DFT results

Formula; Space group; Method; Average distance between Zn and its 6 nearest neighbours [Å]
Ge1 Mg5 O8 Zn1; Immm; GGA-PBEsol; 2.130